Compound & Symmetry & Case & Method & Remark & Result \\
\hline
underdense amorphous InGaZnO₄ of density 4.75 g/cm³ & - & O atom (bonded to 2 In and 1 Ga; 3.40 Å from the defect) at an O vacancy (charge +2; the missing O was bonded to 3 In and 1 Ga; nearest metals In at 2.0 Å, Ga at 2.2 Å, In at 2.4 Å, In at 2.8 Å and Zn at 3.5 Å) & r²SCAN & such values missed their lab check; a learned potential made the glass & quadrupole coupling C_Q of ¹⁷O 3.76 MHz; field-gradient asymmetry η 0.63 \\
gas-phase ion-pair formation e⁻ + GaMe2(nBu) → GaMe2⁺ + nBu⁻ + e⁻ & - & - & ωB97M-V//ωB97X-D3(BJ) & not checked against measurements & thermochemical threshold energy at 0 K 8.99 eV \\
amorphous SiO₂ surface with 1.4 free OH/nm² & - & etch step (*O)3SiF + HF(g) + HF(g) → (*O)2SiF2 + *OH + HF(g) (HF breaking the Si-O back bond, with a second HF as the proton's relay), cleavage of the 1.65 Å bond of the Si initially coordinated by F at 1.58 Å and O at 1.63, 1.63 and 1.65 Å, cell area 1.45 nm² & HSE06-D3(BJ)//r2SCAN+rVV10 & one patch of a glass that a learned potential made; one site of one small amorphous model; the surface is metastable, as it has a lower form & computed gap of the thin slab with its surface states (before the step) 6.94 eV; highest occupied level of the slab (before the step, relative to vacuum) -8.98 eV; lowest unoccupied level of the slab (before the step, relative to vacuum) -2.03 eV \\
L12 Al3Sc & Pm-3m & Ga on Al's site & PBEsol & not checked against measurements & lowest principal value of the elastic dipole (positive if it expands the crystal) -0.6 eV; middle principal value of the elastic dipole (positive if it expands the crystal) -0.6 eV; highest principal value of the elastic dipole (positive if it expands the crystal) -0.4 eV \\
tetragonal (P42/nmc) Hf0.5Zr0.5O2 with La on 6.25% of the cation sites, compensating vacancies on 1.56% of the O sites and uncompensated vacancies on 1.56% of the O sites & - & stress-free, one quasi-random Hf15Zr15La2O62 cell & r²SCAN & the same calculation in r2SCAN+rVV10 missed its lab check; the tetragonal cell is distorted, and is tetragonal only on average; the cell is held, and may deform if free; linear only in small fields; functionals disagree widely & mean static permittivity (at fixed strain) 41.4; lowest principal static permittivity (at fixed strain) 22.5; middle principal static permittivity (at fixed strain) 43.9; highest principal static permittivity (at fixed strain) 57.9 \\
benzene adsorbed on bare Si(100), with buckled dimers (p(2×2)) & - & coverage 0.85 × 10¹⁴ cm⁻², molecular state & rev-vdW-DF2//r2SCAN+rVV10 & the same calculation in r2SCAN+rVV10 missed its lab check & adsorption energy (negative if bound) -1.48 eV \\
phosphorus replacing one molybdenum atom 4.6 Å below the tetragonal MoSi₂(110) surface terminated by molybdenum and silicon & - & P shifts off the site during geometry optimization & BEEF-vdW on rescaled rev-vdW-DF2 geometries & the same calculation in rev-vdW-DF2 missed its lab check on pure metals & substitution energy (P taken from gaseous PH3 minus 3/2 H2, Mo returned to solid Mo) 4.57 eV \\
gaseous SiH3OO⁺ & - & triplet, cation of: silylperoxyl radical & ωB97X-D3(BJ) & the ion is at best metastable & Si-H bond length 1.466 Å; Si-O bond length 2.023 Å; O-O distance 1.198 Å \\
gas-phase reaction SiH3F → SiH2 + HF & - & - & r2SCAN-D4//PBE0-D3(BJ) & - & reaction enthalpy at 298 K 369.3 kJ/mol \\
hybrid organosilica glass (SiCOH) with CH₂ substituted for one in four bridging oxygens (simulation cell Si₃₂C₁₆O₄₈H₃₂) & - & one He atom, at the minimum-energy site of one simulation cell, centre 2.57 Å from the closest atom of the guest-free glass, closest contact He···H = 2.59 Å & r2SCAN on r2SCAN+rVV10 geometries & not checked against measurements; the glass is a bond-switching model & solution energy (from the free gas, negative if bound) 0.00 eV \\
amorphous oxide with a metal composition of In:Ga:Zn = 2:3:1 & - & O atom (bonded to 1 In, 1 Ga and 1 Zn at 1.82 to 2.10 Å), sample 1, generated by quenching, no defect introduced & HSE06 on r2SCAN geometries & such values missed their lab check; a learned potential made the glass & quadrupole coupling C_Q of ¹⁷O 3.98 MHz \\
Ar + Mo system (two neutral atoms in free space) & - & lowest state identified, atoms colliding head-on, vs. initial relative kinetic energy & scalar-relativistic PBE0 & not checked against measurements & distance of closest approach (at 1 eV) 2.353 Å; distance of closest approach (at 3 eV) 2.022 Å; distance of closest approach (at 10 eV) 1.654 Å; distance of closest approach (at 30 eV) 1.360 Å; distance of closest approach (at 100 eV) 1.051 Å; distance of closest approach (at 300 eV) 0.807 Å \\
hydrogen interstitial close to the amorphous ZrO₂/amorphous Al₂O₃ interface & - & on the a-Al₂O₃ side, 0.6 Å from interface 1, bonds: 1 O at charge +1, 2 Zr at charge -1 & TASK & one site in one model; one charge is only metastable; the same calculation in HSE06 missed its lab check & transition level above valence band of amorphous ZrO2 (+1/0) 5.03 eV \\
hydrolytic Si–Cl scission in SiCl(OH)₂-Cl by H₃O⁺ under acidic aqueous conditions & - & extra explicit waters: 3, etchant: 1 M, mechanism: associative & DLPNO-CCSD(T)/CBS//B3LYP-D4 plus ωB97M-V/SMD solvation & this method missed its lab check; the change with temperature is unreliable; probably too high, as the hydronium must stay beside the bond & log10 of the Eyring rate per bond in s⁻¹ (80 °C, 1 mol/L of etchant) 0.6; log10 of the Eyring rate per bond in s⁻¹ (160 °C, 1 mol/L of etchant) 1.0 \\
amorphous oxide with a metal composition of In:Ga:Zn = 4:2:3 & - & O atom (bonded to 2 In and 2 Zn; 3.04 Å from the defect) at interstitial H (charge +1; as a hydroxyl; nearest metals In at 2.6 Å, In at 2.7 Å, Zn at 2.9 Å, In at 3.2 Å and In at 3.3 Å) & r²SCAN & such values missed their lab check; a learned potential made the glass; the sign means little, as η is near 1 & quadrupole coupling C_Q of ¹⁷O -1.47 MHz; field-gradient asymmetry η 0.94 \\
clean anatase TiO₂(101) surface & - & reaction HfCl3* → HfCl2* + Cl* (further dissociation; following HfCl4 → HfCl3* + Cl*; the grafted Hf is bonded to three O of the surface), lateral cell area of 1.16 nm² & rev-vdW-DF2//r2SCAN+rVV10 & not checked against measurements & activation barrier 0.12 eV; reverse barrier 0.03 eV \\
Ru₅Si₃ & No. 55 & structure optimized with r2SCAN, axes chosen so that b > a > c & r2SCAN + spin-orbit coupling & - & ballistic conductance per area (across the (111) plane) 0.521 ×10¹⁵ S/m² \\
MgO & No. 225 & Hᵢ–Hᵢ complex, charge -1, spin 1/2, about D2h symmetry, nucleus: Mg with 2 H at 1.76 Å and 4 O at 2.03 to 2.14 Å, 1.76 Å from the atom with the most spin, mean of 2 alike & r2SCAN on HSE06 geometries & this charge is never the stable one & net spin on the atom (in its Voronoi cell) 0.005 electrons \\
gaseous ZrCpF3 & - & name: (cyclopentadienyl)trifluorozirconium & ωB97M-V//ωB97X-D3(BJ) & not checked against measurements & vertical ionization energy 9.84 eV; adiabatic ionization energy 9.24 eV; adiabatic electron affinity 0.19 eV; anion vertical detachment energy 1.08 eV \\
beta-Ga₂O₃ & - & Nᵢ, μ_tot(q = +1) = 2 μB, μ_tot(q = 0) = 1 μB, q = +1 in a metastable atomic configuration & HISS & the host also self-traps holes; such values missed their lab check & emission width at 0 K (hole capture at charge 0) 0.61 eV \\
bare W(110) slab & - & reaction SiH3(NSi2H6) → SiH2(NSi2H6)* + H* at a full inhibitor layer of aniline (bound by aniline → C6H6N* + ½ H2; 2.0 per nm²), slab cell with a surface area of 1.48 nm² & rev-vdW-DF2//r2SCAN+rVV10 & not checked against measurements; other bonds change too & reaction energy (from the separated reactants to the adsorbed products) -3.70 eV \\
hydrogenated a-SiCN containing 21 atom % H (Si₄₆N₃₂C₂₆H₂₈ supercell) & - & reaction Si-C + HF → Si-F + H-C of one molecule with one Si-C bond, one 1.96 Å bond chosen for a low-energy saddle point, first shell 1 N + 3 C around the attacked Si and 4 Si around the leaving C, whose remaining bonds make angles of 85°, 110° and 132° with that bond & r2SCAN on r2SCAN+rVV10 geometries & not checked against measurements; the glass is a bond-switching model; this glass's gap and easiest reactions may be those of defects & energy of the molecule beside the bond before it reacts (relative to the free gas and the empty glass) -0.60 eV \\
Ru6 cluster adsorbed on clean RuO₂(110) & - & lowest-energy 3D or upright configuration & PBEsol & the slab's magnetism may be an artefact & shortest Ru-Ru distance within the cluster 2.22 Å; shortest distance to a surface O atom 1.95 Å; net Bader charge on the cluster 1.80 e; net Hirshfeld spin moment on the cluster 0.0 μB; adhesion energy against the free cluster frozen in this shape (positive if bound) 11.32 eV \\
the aqueous cleavage of the Si-C bond of Si(CH2SiH3)2(OH)-CH2SiH3 (a cluster model of SiC or SiCO) by F⁻ & - & 3 further explicit waters, etchant at 1 mol/L, associative path & PBE0-D3(BJ)/SMD//B3LYP-D4 & this method missed its lab check & Gibbs energy barrier at 25 °C (largest rise from the reactants or any minimum reached first) 150.2 kJ/mol; log10 of the Eyring rate per bond in s⁻¹ (25 °C, 1 mol/L of etchant) -13.5 \\